Relaxed structures from a DFT study of interstitial C near the interface of Al2O3 on 4H-SiC(0001)

They can include metastable forms and reference structures, such as a clean host or a free molecule. Learned potentials proposed many of the starting structures, and made any amorphous part.

A periodic cell (Al50C76H4O81Si75, charge +3, net moment 1 μB), relaxed in r2SCAN:
286
Lattice="11.0974 0 0 -0.4268 11.0892 0 0.2194 0.2714 24.2736" pbc="T T T"
C 8.165 0.78 0.116
C 4.27 4.437 0.143
C 6.517 6.649 0.15
C 3.368 7.54 0.125
C 10.312 3.062 0.215
C 7.302 3.725 0.205
C 0.416 8.191 0.206
C 8.672 8.902 0.242
C 5.573 9.616 0.156
C 2.567 10.476 0.242
C 0.047 0.074 0.278
C 5.16 1.508 0.31
C 2.205 2.334 0.364
C 1.269 5.221 0.366
C 9.438 5.959 0.436
Si 4.717 6.235 0.356
Si 6.894 8.405 0.741
Si 6.476 0.254 0.783
Si 8.596 2.497 0.78
Si 5.607 3.257 0.82
Si 1.679 6.995 0.833
Si 3.898 9.212 0.834
Si 8.991 10.671 0.841
Si 0.446 1.824 0.866
Si 7.714 5.414 0.885
Si 0.86 9.878 0.866
Si 3.473 1.062 0.963
Si 2.617 4.052 0.982
Si 10.686 4.716 1.043
Si 9.898 7.681 0.978
C 4.795 6.669 2.203
C 6.458 0.259 2.717
C 8.59 2.493 2.728
C 6.931 8.432 2.687
C 3.847 9.229 2.74
C 9.022 10.645 2.747
C 3.448 1.041 2.816
C 0.475 1.764 2.77
C 5.591 3.195 2.752
C 2.586 3.964 2.843
C 7.707 5.437 2.796
C 1.753 6.934 2.774
C 9.862 7.679 2.841
C 0.903 9.893 2.769
C 10.708 4.714 2.882
C 4.652 5.776 3.089
Si 1.738 0.524 3.419
Si 9.859 1.274 3.398
Si 6.9 1.963 3.371
Si 9.003 4.197 3.44
Si 8.152 7.171 3.423
Si 5.229 8.179 3.375
Si 2.166 8.67 3.42
Si 10.289 9.414 3.419
Si 7.332 10.162 3.378
Si 4.32 10.925 3.409
Si 3.892 2.742 3.455
Si 0.867 3.454 3.468
Si 6.164 4.759 3.546
Si 0.029 6.456 3.465
Si 2.815 5.635 3.563
C 5.162 7.915 5.242
C 1.747 0.526 5.31
C 9.858 1.271 5.3
C 6.873 1.992 5.283
C 3.891 2.748 5.335
C 0.897 3.473 5.344
C 9.001 4.214 5.328
C 0.043 6.444 5.343
C 8.145 7.175 5.311
C 2.174 8.655 5.311
C 10.287 9.41 5.308
C 7.3 10.129 5.278
C 4.313 10.877 5.297
C 6.041 4.933 5.375
C 2.997 5.699 5.388
Si 6.449 0.269 5.927
Si 3.452 1.012 5.944
Si 8.572 2.489 5.945
Si 4.74 6.191 5.944
Si 9.855 7.688 5.943
Si 6.878 8.412 5.93
Si 3.875 9.156 5.934
Si 0.893 9.893 5.944
Si 9.004 10.636 5.931
Si 0.464 1.748 5.954
Si 5.602 3.204 5.975
Si 2.595 3.951 5.99
Si 10.711 4.712 5.964
Si 7.749 5.456 5.976
Si 1.728 6.953 5.993
C 6.439 0.269 7.808
C 3.457 1.016 7.822
C 0.473 1.751 7.834
C 8.565 2.495 7.83
C 5.604 3.235 7.842
C 10.712 4.713 7.842
C 7.736 5.463 7.84
C 4.742 6.2 7.822
C 9.857 7.686 7.817
C 6.861 8.41 7.811
C 3.883 9.146 7.82
C 0.901 9.881 7.825
C 8.999 10.636 7.812
C 2.607 3.97 7.856
C 1.746 6.931 7.858
Si 8.131 0.767 8.46
Si 5.166 1.508 8.457
Si 2.182 2.245 8.481
Si 10.274 2.98 8.463
Si 7.305 3.752 8.491
Si 4.318 4.47 8.473
Si 1.319 5.202 8.491
Si 9.436 5.971 8.475
Si 6.449 6.689 8.479
Si 3.455 7.429 8.48
Si 0.46 8.163 8.48
Si 8.567 8.915 8.457
Si 5.585 9.64 8.474
Si 2.6 10.388 8.472
Si 10.713 11.112 8.457
C 8.112 0.762 10.347
C 5.171 1.524 10.318
C 10.266 2.965 10.34
C 9.45 5.987 10.335
C 8.565 8.92 10.33
C 10.725 11.096 10.334
C 2.196 2.253 10.379
C 7.311 3.779 10.395
C 4.32 4.465 10.358
C 1.323 5.183 10.383
C 6.456 6.683 10.357
C 3.452 7.418 10.369
C 0.476 8.143 10.363
C 5.577 9.629 10.368
C 2.607 10.396 10.368
Si 0.476 1.735 10.938
Si 8.551 2.48 10.935
Si 8.998 10.636 10.943
Si 6.407 0.262 11.01
Si 3.488 1.031 10.993
Si 5.615 3.238 10.97
Si 2.62 3.975 10.987
Si 10.691 4.703 10.971
Si 4.76 6.19 10.985
Si 1.749 6.894 11
Si 9.86 7.701 10.998
Si 6.875 8.4 11.024
Si 3.877 9.134 10.992
Si 0.908 9.855 10.982
Si 7.787 5.519 11.072
H 0.506 1.692 12.408
O 10.568 4.678 12.547
H 4.735 6.172 12.473
O 6.175 0.3 12.624
O 8.419 2.434 12.58
O 5.585 3.171 12.627
O 9.745 7.892 12.636
O 6.901 8.278 12.615
O 3.756 9.231 12.633
O 0.891 9.66 12.615
O 9.069 10.735 12.565
O 3.626 1.115 12.656
O 2.755 3.996 12.654
O 7.996 5.706 12.688
O 1.831 6.853 12.652
Al 4.255 10.802 13.511
Al 3.95 2.862 13.628
Al 8.113 7.443 13.592
Al 9.357 4.126 13.703
Al 1.999 8.477 13.718
Al 10.19 9.436 13.731
Al 9.574 1.054 13.779
Al 6.898 2.382 13.796
Al 2.558 5.434 13.959
O 10.336 2.637 14.131
O 10.53 11.144 14.394
O 7.965 1.039 14.617
O 7.741 3.785 14.61
O 8.698 8.933 14.624
O 2.715 10.162 14.613
O 5.14 1.934 14.656
O 3.929 4.399 14.742
O 2.88 7.102 14.743
O 2.089 1.772 14.827
O 0.464 8.721 14.795
Al 1.14 11.139 14.877
O 1.258 4.595 14.966
Al 0.716 2.853 15.053
O 9.76 5.264 15.063
O 5.166 10.443 15.143
O 7.612 6.842 15.251
Al 7.921 5.159 15.751
Al 6.69 11.181 15.781
Al 0.134 5.533 15.992
Al 3.838 9.626 16.086
Al 8.147 8.403 16.23
Al 4.756 1.401 16.28
Al 4.453 4.428 16.424
Al 2.859 7.184 16.504
O 10.972 2.417 16.618
Al 0.388 8.629 16.621
O 0.617 10.737 16.602
O 1 6.903 16.675
O 6.248 4.412 16.753
O 4.545 8.016 16.819
O 6.416 1.387 16.904
O 2.327 8.909 16.876
O 7.379 10.028 16.904
O 3.49 11.138 17.044
O 4.071 2.808 17.141
O 9.709 8.473 17.146
O 8.883 5.079 17.325
O 3.271 5.56 17.277
Al 0.241 0.983 17.564
O 0.339 4.724 17.639
Al 6.866 2.966 17.676
Al 10.037 3.59 17.738
O 7.305 7.464 17.722
Al 1.924 10.491 17.861
O 8.54 2.627 18.068
Al 5.641 7.798 18.192
O 1.851 1.16 18.377
Al 1.872 5.209 18.397
Al 8.667 6.504 18.353
O 9.675 11.233 18.545
Al 3.288 2.17 18.583
O 0.577 9.106 18.591
Al 7.116 10.338 18.674
O 5.541 9.505 18.873
Al 9.895 9.115 18.952
O 10.635 2.626 19.218
O 2.39 3.607 19.21
O 6.186 3.47 19.344
Al 9.158 1.479 19.387
O 9.841 7.273 19.418
O 2.656 10.087 19.394
O 4.61 1.224 19.462
O 5.38 6.47 19.502
O 7.37 0.834 19.565
O 8.186 9.331 19.601
Al 4.301 10.507 19.626
O 1.684 6.465 19.683
O 8.157 5.528 19.765
Al 1.77 8.432 19.785
Al 6.496 5.123 19.91
Al 1.018 2.858 20.083
Al 5.952 2.046 20.42
O 3.407 8.176 20.501
Al 9.449 6.304 20.9
O 1.51 1.393 21.038
Al 4.401 6.907 20.986
O 10.206 9.722 20.956
O 9.622 1.186 21.2
O 0.675 4.193 21.177
Al 1.489 5.833 21.413
Al 8.524 9.213 21.38
O 4.523 10.366 21.405
Al 11.159 0.286 21.468
O 1.352 9.079 21.468
O 4.424 2.574 21.591
O 3.416 5.505 21.604
O 8.286 7.429 21.666
O 7.2 2.342 21.798
O 6.455 5.147 21.763
O 11.013 6.843 21.751
O 5.667 7.866 21.897
Al 3.007 9.399 21.919
O 9.244 4.704 22.026
O 7.274 10.365 21.968
Al 2.989 1.463 22.088
Al 8.262 0.952 22.359
Al 5.748 9.618 22.443
Al 7.659 3.957 22.496
Al 6.908 6.786 22.477
Al -0.008 8.539 22.495
Al 3.922 4.063 22.564
Al 10.839 4.194 22.711
O 3.349 8.1 23.028
O 2.742 10.985 23.003
O 0.377 0.32 23.134
O 9.363 9.139 23.116
O 2.601 2.823 23.17
O 1.224 5.242 23.22
H 5.352 1.774 23.488
H 9.706 6.272 23.621

A periodic cell (Al50C76H4O81Si75, charge +4), relaxed in r2SCAN:
286
Lattice="11.0974 0 0 -0.4268 11.0892 0 0.2194 0.2714 24.2736" pbc="T T T"
C 8.186 0.786 0.107
C 4.346 4.406 0.059
C 6.56 6.661 0.147
C 10.341 3.074 0.204
C 7.346 3.735 0.179
C 0.443 8.201 0.194
C 8.697 8.914 0.235
C 5.587 9.61 0.157
C 0.07 0.076 0.275
C 5.19 1.49 0.285
C 2.241 2.31 0.342
C 3.452 7.479 0.273
C 2.597 10.456 0.265
C 1.313 5.218 0.363
C 9.493 5.977 0.408
Si 4.829 6.151 0.559
Si 6.494 0.24 0.775
Si 8.623 2.507 0.763
Si 5.655 3.232 0.779
Si 2.709 4.051 0.842
Si 1.696 7.006 0.846
Si 6.893 8.402 0.758
Si 0.477 1.857 0.853
Si 7.769 5.434 0.851
Si 3.926 9.185 0.876
Si 0.884 9.884 0.875
Si 8.994 10.696 0.854
Si 3.513 1.046 0.956
Si 10.717 4.728 1.024
Si 9.917 7.702 0.969
C 4.904 6.121 2.535
C 6.463 0.262 2.706
C 8.616 2.508 2.711
C 5.667 3.209 2.712
C 3.008 4.185 2.707
C 6.869 8.422 2.689
C 9.017 10.682 2.749
C 3.48 1.044 2.809
C 0.542 1.858 2.765
C 3.768 5.393 2.837
C 7.777 5.464 2.754
C 1.551 7.04 2.772
C 9.791 7.749 2.826
C 3.851 9.159 2.762
C 0.89 9.95 2.774
C 10.694 4.766 2.87
Si 5.167 7.928 3.329
Si 1.762 0.569 3.423
Si 9.873 1.31 3.395
Si 6.927 1.971 3.35
Si 4.027 2.711 3.437
Si 8.989 4.21 3.428
Si 6.144 4.886 3.364
Si 8.113 7.209 3.397
Si 2.136 8.714 3.429
Si 10.273 9.459 3.418
Si 7.305 10.145 3.368
Si 4.344 10.872 3.405
Si 0.803 3.548 3.529
Si -0.105 6.535 3.464
Si 2.365 5.787 3.775
C 5.99 4.981 5.248
C 5.131 7.912 5.239
C 1.737 0.552 5.307
C 9.85 1.293 5.291
C 6.864 2.011 5.262
C 3.873 2.775 5.304
C 8.977 4.236 5.313
C 0.008 6.472 5.344
C 8.121 7.2 5.289
C 2.147 8.675 5.321
C 10.269 9.436 5.304
C 7.282 10.142 5.268
C 4.302 10.887 5.29
C 0.876 3.502 5.364
C 2.926 5.727 5.476
Si 6.436 0.288 5.914
Si 3.446 1.028 5.934
Si 8.554 2.511 5.935
Si 5.597 3.254 5.921
Si 7.698 5.481 5.927
Si 4.717 6.211 5.919
Si 9.814 7.722 5.943
Si 6.841 8.425 5.912
Si 3.865 9.162 5.923
Si 0.872 9.919 5.947
Si 8.98 10.655 5.923
Si 0.448 1.757 5.96
Si 2.577 3.964 6.017
Si 10.668 4.747 5.976
Si 1.671 7.004 6.06
C 6.424 0.287 7.794
C 3.444 1.035 7.809
C 0.457 1.77 7.832
C 8.549 2.515 7.818
C 5.588 3.262 7.802
C 10.69 4.732 7.842
C 7.705 5.481 7.804
C 4.716 6.208 7.806
C 9.831 7.708 7.813
C 6.838 8.427 7.797
C 3.864 9.159 7.811
C 0.88 9.902 7.825
C 8.981 10.656 7.804
C 2.588 3.977 7.867
C 1.71 6.958 7.896
Si 5.153 1.534 8.436
Si 8.113 0.788 8.453
Si 2.166 2.255 8.487
Si 10.253 2.997 8.46
Si 7.282 3.774 8.473
Si 4.304 4.484 8.469
Si 1.296 5.216 8.504
Si 9.401 5.993 8.462
Si 6.421 6.706 8.462
Si 3.438 7.445 8.479
Si 0.428 8.191 8.497
Si 8.538 8.936 8.451
Si 5.565 9.659 8.462
Si 2.584 10.405 8.464
Si 10.693 11.131 8.457
C 8.099 0.779 10.338
C 5.158 1.542 10.299
C 10.252 2.978 10.331
C 9.427 6.002 10.322
C 6.434 6.7 10.339
C 8.546 8.937 10.322
C 10.711 11.111 10.331
C 2.182 2.261 10.377
C 7.292 3.796 10.379
C 4.305 4.476 10.352
C 1.304 5.192 10.389
C 3.437 7.429 10.363
C 0.454 8.161 10.37
C 5.562 9.647 10.353
C 2.593 10.407 10.356
Si 0.462 1.748 10.938
Si 8.538 2.498 10.93
Si 8.986 10.649 10.942
Si 6.398 0.277 10.998
Si 3.48 1.038 10.985
Si 5.601 3.248 10.972
Si 2.608 3.982 10.99
Si 10.669 4.714 10.969
Si 4.747 6.201 10.982
Si 1.733 6.907 11.002
Si 9.841 7.713 10.997
Si 6.86 8.415 11.018
Si 3.868 9.144 10.985
Si 0.896 9.869 10.986
Si 7.764 5.535 11.064
H 0.491 1.708 12.407
O 10.53 4.683 12.541
H 4.728 6.183 12.469
O 6.174 0.317 12.61
O 3.621 1.11 12.642
O 8.414 2.457 12.573
O 5.571 3.167 12.624
O 1.822 6.864 12.648
O 9.729 7.898 12.631
O 6.882 8.299 12.608
O 3.76 9.238 12.621
O 0.891 9.671 12.615
O 9.064 10.744 12.561
O 2.745 3.995 12.653
O 7.954 5.74 12.672
Al 4.262 10.806 13.51
Al 3.919 2.832 13.641
Al 8.093 7.452 13.586
Al 9.358 4.091 13.713
Al 2.004 8.471 13.717
Al 10.195 9.426 13.736
Al 9.584 1.036 13.789
Al 6.889 2.373 13.785
Al 2.569 5.421 13.965
O 10.346 2.619 14.132
O 10.543 11.133 14.392
O 7.969 1.032 14.604
O 5.135 1.901 14.642
O 7.738 3.777 14.603
O 8.691 8.94 14.618
O 2.725 10.158 14.601
O 3.93 4.375 14.742
O 2.896 7.089 14.732
O 2.112 1.778 14.793
O 0.467 8.7 14.783
Al 1.159 11.139 14.866
Al 0.73 2.845 15.049
O 1.261 4.585 14.957
O 9.763 5.238 15.064
O 5.185 10.42 15.128
O 7.625 6.837 15.247
Al 7.928 5.151 15.745
Al 6.706 11.162 15.77
Al 0.139 5.519 15.988
Al 3.855 9.609 16.072
Al 8.163 8.394 16.226
Al 4.777 1.383 16.277
Al 4.467 4.409 16.421
Al 2.873 7.167 16.495
O 11.007 2.395 16.617
Al 0.41 8.61 16.606
O 0.646 10.731 16.591
O 6.263 4.4 16.746
O 1.013 6.885 16.663
O 4.558 8.005 16.817
O 2.336 8.891 16.842
O 6.438 1.375 16.891
O 7.39 10.015 16.903
O 3.507 11.12 17.026
O 4.09 2.787 17.138
O 9.732 8.469 17.13
O 8.892 5.054 17.323
O 3.286 5.542 17.266
Al 0.276 0.963 17.569
O 0.354 4.707 17.634
Al 6.897 2.953 17.657
Al 10.061 3.568 17.735
O 7.33 7.452 17.718
Al 1.951 10.458 17.848
O 8.569 2.599 18.061
Al 5.663 7.779 18.181
Al 8.686 6.483 18.346
O 1.882 1.119 18.397
Al 1.893 5.185 18.385
O 9.711 11.208 18.547
Al 3.317 2.138 18.58
O 0.602 9.094 18.597
Al 7.131 10.317 18.671
Al 9.917 9.098 18.926
O 5.569 9.472 18.895
O 10.667 2.603 19.216
O 2.414 3.578 19.202
O 6.215 3.448 19.328
O 2.717 9.993 19.346
Al 9.189 1.454 19.379
O 9.861 7.262 19.402
O 4.636 1.182 19.459
O 5.397 6.447 19.481
O 7.393 0.815 19.562
O 8.22 9.326 19.595
Al 4.326 10.469 19.649
O 1.71 6.448 19.662
O 8.178 5.52 19.765
Al 1.799 8.422 19.802
Al 6.519 5.104 19.89
Al 1.05 2.83 20.085
Al 6.001 2.011 20.39
O 3.391 8.114 20.606
Al 9.478 6.3 20.888
Al 4.453 6.87 20.986
O 10.235 9.687 20.986
O 1.544 1.362 21.055
O 9.653 1.156 21.19
O 0.717 4.174 21.177
Al 1.54 5.814 21.386
Al 8.533 9.203 21.367
O 4.516 10.331 21.43
Al 11.192 0.26 21.461
O 1.39 9.105 21.501
O 4.475 2.527 21.57
O 3.452 5.461 21.568
O 6.472 5.139 21.747
O -0.04 6.837 21.732
O 8.331 7.42 21.683
O 7.24 2.336 21.78
O 5.722 7.867 21.848
O 9.279 4.703 22.01
Al 3.047 9.313 22.01
O 7.288 10.359 21.963
Al 3.047 1.419 22.077
Al 8.289 0.942 22.346
Al 5.77 9.598 22.447
Al 4.009 4.035 22.501
Al 7.692 3.955 22.467
Al 6.929 6.784 22.48
Al 0.006 8.536 22.469
Al 10.868 4.201 22.694
O 2.757 10.951 23.036
O 0.339 0.322 23.149
O 2.653 2.797 23.15
O 3.485 8.03 23.139
O 9.363 9.15 23.129
O 1.252 5.248 23.219
H 5.377 1.739 23.464
H 9.78 6.305 23.594

A periodic cell (Al50C76H4O81Si75, charge +4), relaxed in r2SCAN:
286
Lattice="11.0974 0 0 -0.4268 11.0892 0 0.2194 0.2714 24.2736" pbc="T T T"
C 8.162 0.781 0.116
C 4.271 4.44 0.142
C 6.522 6.656 0.148
C 3.37 7.543 0.121
C 10.306 3.06 0.207
C 7.3 3.728 0.203
C 0.419 8.188 0.201
C 8.684 8.898 0.233
C 5.574 9.62 0.155
C 2.568 10.478 0.238
C 0.045 0.051 0.261
C 5.157 1.511 0.309
C 2.202 2.332 0.356
C 1.268 5.218 0.36
C 9.438 5.961 0.435
Si 4.719 6.238 0.352
Si 6.887 8.411 0.747
Si 6.47 0.257 0.785
Si 8.591 2.502 0.781
Si 5.606 3.259 0.819
Si 1.683 6.993 0.831
Si 3.898 9.214 0.832
Si 0.443 1.833 0.857
Si 7.714 5.416 0.884
Si 0.87 9.87 0.871
Si 8.977 10.687 0.856
Si 3.473 1.064 0.962
Si 2.619 4.053 0.978
Si 10.686 4.716 1.04
Si 9.909 7.678 0.983
C 4.794 6.67 2.199
C 6.454 0.261 2.717
C 8.587 2.493 2.727
C 6.93 8.434 2.689
C 3.846 9.23 2.738
C 9.017 10.644 2.75
C 3.445 1.042 2.814
C 0.469 1.757 2.759
C 5.588 3.196 2.75
C 2.583 3.963 2.839
C 7.705 5.438 2.795
C 1.752 6.933 2.772
C 9.862 7.678 2.842
C 0.902 9.891 2.769
C 10.706 4.712 2.879
C 4.65 5.778 3.087
Si 1.738 0.523 3.418
Si 9.855 1.276 3.398
Si 6.896 1.964 3.371
Si 9.001 4.198 3.439
Si 8.151 7.171 3.423
Si 5.226 8.178 3.375
Si 2.166 8.668 3.42
Si 10.289 9.412 3.419
Si 7.326 10.163 3.382
Si 4.317 10.925 3.409
Si 3.891 2.742 3.454
Si 0.866 3.452 3.463
Si 6.163 4.759 3.544
Si 0.029 6.454 3.464
Si 2.814 5.634 3.562
C 5.159 7.914 5.242
C 1.743 0.526 5.308
C 9.855 1.271 5.298
C 6.87 1.992 5.283
C 3.888 2.748 5.334
C 0.895 3.471 5.339
C 8.998 4.214 5.327
C 0.041 6.443 5.342
C 8.142 7.175 5.31
C 2.172 8.654 5.31
C 10.284 9.41 5.306
C 7.297 10.129 5.279
C 4.31 10.877 5.296
C 6.038 4.933 5.374
C 2.994 5.698 5.387
Si 6.445 0.27 5.926
Si 3.449 1.013 5.943
Si 8.568 2.49 5.944
Si 4.737 6.19 5.943
Si 9.851 7.688 5.942
Si 6.874 8.412 5.929
Si 3.872 9.156 5.933
Si 0.89 9.894 5.944
Si 9 10.636 5.93
Si 0.461 1.748 5.954
Si 5.598 3.204 5.974
Si 2.592 3.951 5.989
Si 10.707 4.712 5.962
Si 7.745 5.456 5.975
Si 1.725 6.952 5.992
C 6.437 0.268 7.808
C 3.455 1.015 7.821
C 0.472 1.751 7.833
C 8.563 2.495 7.829
C 5.601 3.234 7.842
C 10.71 4.711 7.84
C 7.734 5.462 7.839
C 4.739 6.199 7.821
C 9.855 7.685 7.815
C 6.859 8.409 7.81
C 3.881 9.145 7.819
C 0.899 9.88 7.824
C 8.998 10.636 7.811
C 2.604 3.969 7.855
C 1.744 6.929 7.857
Si 8.127 0.768 8.462
Si 5.162 1.509 8.459
Si 2.179 2.245 8.483
Si 10.271 2.98 8.464
Si 7.3 3.753 8.494
Si 4.314 4.469 8.476
Si 1.316 5.202 8.492
Si 9.432 5.972 8.475
Si 6.444 6.689 8.48
Si 3.452 7.429 8.482
Si 0.457 8.163 8.481
Si 8.563 8.916 8.458
Si 5.58 9.64 8.474
Si 2.597 10.388 8.473
Si 10.711 11.113 8.458
C 8.111 0.76 10.347
C 5.17 1.522 10.318
C 10.266 2.962 10.34
C 9.447 5.987 10.333
C 8.563 8.92 10.329
C 10.725 11.094 10.334
C 2.196 2.25 10.379
C 7.307 3.779 10.396
C 4.318 4.463 10.36
C 1.321 5.18 10.383
C 6.453 6.682 10.356
C 3.451 7.415 10.369
C 0.476 8.141 10.361
C 5.576 9.627 10.366
C 2.606 10.393 10.366
Si 0.478 1.732 10.942
Si 8.551 2.478 10.941
Si 9.001 10.634 10.948
Si 6.409 0.257 11.014
Si 3.489 1.025 10.997
Si 5.613 3.233 10.982
Si 2.62 3.97 10.994
Si 10.691 4.698 10.973
Si 4.76 6.185 10.992
Si 1.75 6.89 11.005
Si 9.863 7.697 11.004
Si 6.878 8.397 11.028
Si 3.878 9.128 10.998
Si 0.91 9.85 10.986
Si 7.787 5.516 11.077
H 0.509 1.689 12.411
O 10.557 4.681 12.547
H 4.738 6.17 12.478
O 6.175 0.294 12.624
O 8.417 2.438 12.582
O 5.577 3.164 12.634
O 9.746 7.892 12.637
O 6.899 8.28 12.617
O 3.757 9.227 12.635
O 0.893 9.654 12.615
O 9.071 10.738 12.568
O 3.624 1.105 12.656
O 2.748 3.991 12.658
O 7.991 5.714 12.688
O 1.832 6.851 12.654
Al 4.257 10.799 13.519
Al 8.114 7.448 13.598
Al 3.921 2.842 13.65
Al 9.358 4.121 13.713
Al 2.001 8.475 13.725
Al 10.199 9.436 13.739
Al 9.579 1.052 13.787
Al 6.893 2.385 13.802
Al 2.562 5.434 13.965
O 10.343 2.636 14.129
O 10.545 11.147 14.39
O 7.967 1.041 14.615
O 7.742 3.787 14.611
O 8.701 8.937 14.623
O 2.718 10.167 14.615
O 5.136 1.922 14.658
O 3.926 4.394 14.745
O 2.884 7.103 14.744
O 2.109 1.794 14.806
O 0.467 8.714 14.797
Al 1.154 11.156 14.879
O 1.257 4.601 14.965
Al 0.723 2.861 15.051
O 9.761 5.263 15.067
O 5.172 10.436 15.144
O 7.615 6.846 15.253
Al 7.918 5.162 15.753
Al 6.694 11.179 15.779
Al 0.135 5.537 15.994
Al 3.843 9.627 16.09
Al 8.151 8.406 16.23
Al 4.764 1.401 16.288
Al 4.456 4.43 16.426
Al 2.865 7.185 16.506
O 10.984 2.418 16.615
Al 0.396 8.627 16.621
O 0.631 10.756 16.601
O 1.007 6.903 16.681
O 6.252 4.415 16.751
O 4.548 8.018 16.82
O 6.424 1.387 16.905
O 2.33 8.912 16.877
O 7.384 10.03 16.903
O 3.496 11.139 17.049
O 4.077 2.81 17.143
O 9.716 8.478 17.14
O 8.882 5.075 17.327
O 3.276 5.561 17.278
Al 0.25 0.991 17.573
O 0.341 4.725 17.64
Al 6.875 2.969 17.671
Al 10.042 3.59 17.735
O 7.31 7.467 17.723
Al 1.929 10.496 17.863
O 8.548 2.623 18.064
Al 5.645 7.8 18.19
O 1.857 1.167 18.395
Al 1.874 5.212 18.394
Al 8.668 6.502 18.352
Al 3.296 2.177 18.586
O 0.579 9.112 18.59
O 9.689 11.23 18.554
Al 7.114 10.343 18.669
Al 9.895 9.115 18.936
O 5.543 9.507 18.877
O 10.644 2.62 19.213
O 2.396 3.611 19.216
O 6.194 3.47 19.34
Al 9.163 1.478 19.383
O 9.841 7.277 19.413
O 2.658 10.089 19.397
O 4.613 1.227 19.468
O 5.383 6.471 19.499
O 7.375 0.836 19.568
O 8.189 9.338 19.593
Al 4.303 10.51 19.626
O 1.687 6.469 19.68
O 8.158 5.532 19.768
Al 1.774 8.433 19.778
Al 6.497 5.123 19.906
Al 1.024 2.856 20.081
Al 5.965 2.045 20.412
O 3.409 8.179 20.503
Al 9.451 6.308 20.895
Al 4.403 6.908 20.979
O 10.203 9.709 20.974
O 1.503 1.394 21.065
O 9.627 1.185 21.199
O 0.675 4.194 21.173
Al 1.492 5.833 21.405
Al 8.513 9.213 21.363
O 4.519 10.375 21.41
Al 11.16 0.279 21.45
O 1.353 9.086 21.462
O 4.433 2.582 21.59
O 3.417 5.51 21.605
O 8.291 7.435 21.668
O 7.205 2.344 21.799
O 6.453 5.149 21.762
O 11.015 6.843 21.75
O 5.666 7.868 21.897
Al 3.007 9.402 21.912
O 9.242 4.71 22.027
O 7.274 10.365 21.969
Al 3.011 1.468 22.079
Al 8.263 0.953 22.352
Al 5.745 9.619 22.441
Al 7.658 3.96 22.492
Al 6.909 6.788 22.472
Al -0.007 8.541 22.479
Al 3.929 4.069 22.558
Al 10.836 4.2 22.702
O 3.347 8.11 23.03
O 2.723 10.991 23.005
O 9.344 9.124 23.131
O -0.118 11.322 23.139
O 2.607 2.822 23.168
O 1.223 5.241 23.219
H 5.353 1.776 23.487
H 9.704 6.279 23.619
